Computed values

r2SCAN molecular dynamics gives the recoil ejection of W from the surface of bare WC(0001), ending in W (individual trajectory of tungsten recoiling perpendicularly outward from the very top of the slab, initial kinetic energy 13.21 eV, 3 W–C bonds to the surface, 0 K, 0.88 nm² cell) a force pulling the W back (at 173.84 fs) of 1.11 eV/Å, a force pulling the W back (at 231.03 fs) of 0.44 eV/Å and a force pulling the W back (at 303.81 fs) of 0.24 eV/Å.